Calculated properties

compound & symmetry & system & functional & remark & ²⁹Si HFC Axx (principal value of smallest magnitude) [MHz] & intermediate-magnitude principal value of the ²⁹Si hyperfine tensor [MHz] & silicon-29 hyperfine interaction along the principal axis of strongest coupling [MHz] \\
\hline
diamond cubic Si & Fd-3m & Pd on Si's site, charge -1, spin 1/2, about C1 symmetry, nucleus: Si with 4 Si at 2.35 to 2.36 Å, 5.97 Å from the atom with the most spin & DFT-HSE06 & not the lowest state that a search found; the ground state is unsure; the isotropic part lacks core polarization & -27.3 & -28.0 & -40.4 \\
β-Si3N4 & P63/m & C on Si's site next to interstitial O, charge -1, spin 1/2, about C1 symmetry, nucleus: Si with 4 N at 1.71 to 1.75 Å, 1.71 Å from the atom with the most spin & DFT-HSE06 & this charge is never the stable one; the isotropic part lacks core polarization & 31.4 & 33.3 & 34.3 \\
α-quartz silicon dioxide & P3221 & N-on-O substitution neighboring a C-on-O substitution (NO–CO), charge 0, spin 1/2, about C1 symmetry, nucleus: Si with 3 O at 1.61 to 1.63 Å and 1 N at 1.76 Å, 2.94 Å from the atom with the most spin & DFT-HSE06 & the isotropic part lacks core polarization & -5.59 & -6.29 & -12.9 \\
HfSiO4 & I41/amd & vacancy of Hf, charge +1, spin 1/2, about C1 symmetry, nucleus: Si with 4 O at 1.62 to 1.63 Å, 3.43 Å from the atom with the most spin & DFT-HSE06 & the state is in doubt; the isotropic part lacks core polarization & 0.78 & 1.82 & 1.94 \\
4H-silicon carbide & P63mc & missing C atom neighboring a F-on-C substitution (VC–FC), 4H polytype, charge +2, spin 1/2, on the quasi-cubic site of C and the quasi-cubic site of C, about C1 symmetry, nucleus: Si with 3 C at 1.87 to 1.90 Å and 1 Si at 2.65 Å, with the most spin & DFT-HSE06 & the isotropic part lacks core polarization & -212 & -215 & -316 \\
sinoite (disilicon dinitride oxide) & - & Fe-on-Si substitution (FeSi), charge -2, spin 2, about C1 symmetry, nucleus: Si with 3 N at 1.64 to 1.75 Å and 1 O at 1.65 Å, 2.97 Å from the atom with the most spin & DFT-HSE06 & the isotropic part lacks core polarization & -0.39 & -0.61 & -1.93 \\
zincblende Si0.5Ge0.5 & - & H interstitial defect neighboring a B-on-Ge substitution (H_i–B_Ge), an ordered alloy, charge -1, spin 1/2, about C3v symmetry, nucleus: Si with 1 B at 2.05 Å and 3 Ge at 2.40 to 2.44 Å, 4.05 Å from the atom with the most spin, mean of 3 alike & DFT-HSE06 & this charge is never the stable one; probably depends on the cell's size; the isotropic part lacks core polarization & 7.40 & 9.00 & 9.31 \\